Computed values

With r2SCAN+rVV10, we obtain for Ho5BeS4 in I4/m (remark: 83% if the elements aren't told apart) a share of the equilibrium shape on its main form of face of 49 %.

With r2SCAN+rVV10, we obtain for AgCuCdSiSe4 in I-4 a share of the equilibrium shape on its main form of face of 64 %, a flatness of the equilibrium shape of 1, an elongation of the equilibrium shape of 1.15, a sphericity of the equilibrium shape of 0.93 and a formation energy of a 5 nm particle of -0.342 eV per atom.

Calculations on MgZn2Se3 in Cc with r2SCAN+rVV10 yield a share of the equilibrium shape on its main form of face of 33 % and a sphericity of the equilibrium shape of 0.90.

With r2SCAN+rVV10, we obtain for Ba2Ga3Ge in Fmmm (remark: 81% if the elements aren't told apart) a share of the equilibrium shape on its main form of face of 57 %.

With r2SCAN+rVV10, we obtain for SrCaCuGe3 in Fmmm (remark: 64% if the elements aren't told apart) a share of the equilibrium shape on its main form of face of 41 %.

Calculations on Mn5Si in C2/m with r²SCAN (remark: 71% if the elements aren't told apart) yield a share of the equilibrium shape on its main form of face of 36 %.

Calculations on Th5AsSe4 in Immm with r2SCAN+rVV10 (remark: 99% if the elements aren't told apart) yield a share of the equilibrium shape on its main form of face of 66 %.

Calculations on Fe3Ni8 in C2/m with r²SCAN (remark: 69% if the elements aren't told apart) yield a share of the equilibrium shape on its main form of face of 35 %.

With r2SCAN+U, we obtain for Tl2Ni3F8 in R-3m a share of the equilibrium shape on its main form of face of 76 %, a flatness of the equilibrium shape of 6.56, an elongation of the equilibrium shape of 1 and a formation energy of a 5 nm particle of -2.129 eV per atom.

With r²SCAN, we obtain for ScFeAl in Amm2 (remark: 35% if the elements aren't told apart) a share of the equilibrium shape on its main form of face of 25 %.

Calculations on Ta2CN in P4/mmm with r²SCAN (remark: 100% if the elements aren't told apart) yield a share of the equilibrium shape on its main form of face of 68 %.

With r2SCAN+rVV10, we obtain for Th4SiS3 in I4/mmm (remark: 86% if the elements aren't told apart) a share of the equilibrium shape on its main form of face of 59 %.

With r2SCAN+rVV10, we obtain for Ag2CdGeTe3Se in P1 a share of the equilibrium shape on its main form of face of 27 % and a flatness of the equilibrium shape of 1.018.

With r²SCAN, we obtain for PtAu in R-3m (remark: 44% if the elements aren't told apart) a share of the equilibrium shape on its main form of face of 33 %.

Calculations on ZrTi5N6 in C2/m with r²SCAN (remark: 100% if the elements aren't told apart) yield a share of the equilibrium shape on its main form of face of 67 %.

Calculations on ScHf5Si4 in P4/m with r²SCAN (remark: 30% if the elements aren't told apart) yield a share of the equilibrium shape on its main form of face of 18 %.